formula  space group  case  method  remark  result
double perovskite Cs2NaFeCl6  Fm-3m  -  r2SCAN+U+rVV10  -  net spin moment 0.00 μB/atom
MgCd2O3  Cc, No. 9  hole-type charge carriers  HSE06 + spin-orbit coupling  -  Seebeck coefficient (1e+18 cm⁻³ doping, 300 K) 663 uV/K; Seebeck coefficient (1e+19 cm⁻³ doping, 300 K) 466 uV/K; Seebeck coefficient (1e+20 cm⁻³ doping, 300 K) 281 uV/K; Seebeck coefficient (1e+21 cm⁻³ doping, 300 K) 140 uV/K
YRhB4  Pbam  -  GGA-PBEsol  -  superconducting energy gap 0.13 meV; relative variation of the superconducting energy gap Δ 77 %; superconducting London penetration depth 77 nm; SC coherence length (ξ) 450 nm; Sommerfeld constant γ including the electron-phonon factor (1 + λ) 4.5 mJ/(K² mol of formula units); spin-summed Fermi-level DOS 0.22 per eV per atom
alumina  Pbcn, No. 60  600 K  r2SCAN meta-GGA  -  upper cut-off frequency enclosing 50% of the integrated spectral thermal conductivity κ(ω) 170 cm-1; upper cut-off frequency enclosing 90% of the integrated spectral thermal conductivity κ(ω) 455 cm-1
CuGaGeTe4  I-4, No. 82  -  r2SCAN+rVV10  -  copper phonon band centre 126 cm-1; gallium phonon band centre 161 cm-1; germanium phonon band centre 178 cm-1; tellurium phonon band centre 108 cm-1
cubic barium titanate  -  Ba 3d5/2 core-level photoemission  HSE06 hybrid DFT  -  VBM-referenced binding energy (BE) 772.23 eV
BiGeSbO6  P-31c, No. 163  300 K  r2SCAN meta-GGA  -  percentage ratio of third-order to harmonic forces under classical thermal sampling 13; four-phonon percentage of the total scattering rate of heat-carrying phonons 7; percentage of κ_lat carried by phonon coherences 7
Na2SiO2(OH)2·4H2O  P-1, No. 2  hole-type charge carriers  HSE06 + spin-orbit coupling  The holes are so heavy that they may hop rather than move in bands, which the calculation assumes  Seebeck coefficient (1e+18 cm⁻³ doping, 600 K) 820 uV/K; Seebeck coefficient (1e+19 cm⁻³ doping, 600 K) 622 uV/K; Seebeck coefficient (1e+20 cm⁻³ doping, 600 K) 423 uV/K; Seebeck coefficient (1e+21 cm⁻³ doping, 600 K) 223 uV/K
hexagonal tungsten disilicide  P6222, No. 180  -  r2SCAN meta-GGA  -  largest ω_LO among the polar modes 438 cm-1
sanguite (potassium copper trichloride)  -  -  r2SCAN+rVV10  -  root mean square displacement (RMSD) of K along the crystallographic a axis at 298 K 0.158 Å; root-mean-square displacement of potassium atoms along b at 298 K 0.152 Å; root mean square atomic displacement (K, ∥ c, 298 K) 0.191 Å; root mean square displacement (RMSD) of Cu along the crystallographic a axis at 298 K 0.166 Å; root-mean-square displacement of copper atoms along b at 298 K 0.148 Å; root mean square atomic displacement (Cu, ∥ c, 298 K) 0.121 Å
YBi3V4O16  C222, No. 21  -  r2SCAN meta-GGA  signs depend on the cell's orientation  second-order NLO tensor element d14 -1.64 pm/V
Sr2YAlS5  Cmc21  at 300 K  r2SCAN meta-GGA  -  median heat-carrier MFP 19 nm; v_median of heat-carrying phonons 2.4 km/s; median heat-carrier lifetime 7.6 ps